Computed values

When HfZr3Bi2P2 in No. 156 is calculated with r2SCAN, the electric field gradient Vzz at Hf is -4.22 ×10²¹ V/m², the EFG asymmetry (Hf) is 0.00, the absolute value of the nuclear quadrupole coupling constant of hafnium is 344 MHz and the highest zero-field quadrupole resonance frequency of the Hf nuclei is 73.6 MHz.
When AgSe2Br in No. 14 is calculated with r2SCAN+rVV10, the electric field gradient Vzz at Ag is 2.89 ×10²¹ V/m², the EFG asymmetry (Ag) is 0.74, the electric field gradient Vzz at Br is -17.6 ×10²¹ V/m², the EFG asymmetry (Br) is 0.39, the absolute value of the nuclear quadrupole coupling constant of bromine is 132 MHz and the highest zero-field quadrupole resonance frequency of the Br nuclei is 67.5 MHz.
We ran r2SCAN on Rh4GeSi3 in No. 6 and found that its electric field gradient Vzz at Ge is -8.47 ×10²¹ V/m², its EFG asymmetry (Ge) is 0.63, its absolute value of the nuclear quadrupole coupling constant of germanium is 40.1 MHz and its highest zero-field quadrupole resonance frequency of the Ge nuclei is 6.47 MHz.
We ran r2SCAN on LaSiO3F in P-62c and found that its electric field gradient Vzz at La is 18.8 ×10²¹ V/m², its EFG asymmetry (La) is 0.26, its absolute value of the nuclear quadrupole coupling constant of lanthanum is 93.8 MHz, its highest zero-field quadrupole resonance frequency of the La nuclei is 20.0 MHz, its electric field gradient Vzz at Si is -4.80 ×10²¹ V/m² and its EFG asymmetry (Si) is 0.77.
We ran r2SCAN on LaB6 in No. 221 and found that its electric field gradient Vzz at La is 0.00 ×10²¹ V/m², its electric field gradient Vzz at B is -1.00 ×10²¹ V/m², its EFG asymmetry (B) is 0.00, its absolute value of the nuclear quadrupole coupling constant of boron is 0.985 MHz and its highest zero-field quadrupole resonance frequency of the B nuclei is 0.493 MHz.
We ran r2SCAN on Ce2WN4 in No. 139 and found that its electric field gradient Vzz at W is 28.7 ×10²¹ V/m² and its EFG asymmetry (W) is 0.00.
We ran r2SCAN+rVV10 on TlThSe2Cl in No. 11 and found that its electric field gradient Vzz at Cl is 2.77 ×10²¹ V/m², its EFG asymmetry (Cl) is 0.36, its absolute value of the nuclear quadrupole coupling constant of chlorine is 5.46 MHz and its highest zero-field quadrupole resonance frequency of the Cl nuclei is 2.79 MHz.
We ran r2SCAN on Rb2HPO4 in No. 4 and found that its electric field gradient Vzz at H is 2.61 ×10²¹ V/m², its EFG asymmetry (H) is 0.12, its absolute value of the nuclear quadrupole coupling constant of hydrogen is 0.181 MHz, its highest zero-field quadrupole resonance frequency of the H nuclei is 0.141 MHz, its electric field gradient Vzz at P is 5.58 ×10²¹ V/m² and its EFG asymmetry (P) is 0.38.
We ran r2SCAN on Na3CrNp2S6 in No. 12 and found that its electric field gradient Vzz at Cr is 0.42 ×10²¹ V/m², its EFG asymmetry (Cr) is 0.69, its absolute value of the nuclear quadrupole coupling constant of chromium is 1.52 MHz and its highest zero-field quadrupole resonance frequency of the Cr nuclei is 0.818 MHz.
When CrVO4-type FePO4 is calculated with r2SCAN+U, the electric field gradient Vzz at Fe is -9.95 ×10²¹ V/m², the EFG asymmetry (Fe) is 0.15, the electric field gradient Vzz at P is -1.21 ×10²¹ V/m² and the EFG asymmetry (P) is 0.82.
When CeW2Si2C in P4/mmm is calculated with r2SCAN, the electric field gradient Vzz at W is 39.3 ×10²¹ V/m², the EFG asymmetry (W) is 0.78, the electric field gradient Vzz at Si is 1.31 ×10²¹ V/m², the EFG asymmetry (Si) is 0.00, the electric field gradient Vzz at C is 2.51 ×10²¹ V/m² and the EFG asymmetry (C) is 0.00.
When C12H8N2O4Zn in No. 43 is calculated with r2SCAN+rVV10, the electric field gradient Vzz at N is -6.77 ×10²¹ V/m², the EFG asymmetry (N) is 0.20, the absolute value of the nuclear quadrupole coupling constant of nitrogen is 3.35 MHz, the highest zero-field quadrupole resonance frequency of the N nuclei is 2.68 MHz, the electric field gradient Vzz at Zn is 4.57 ×10²¹ V/m² and the EFG asymmetry (Zn) is 0.81.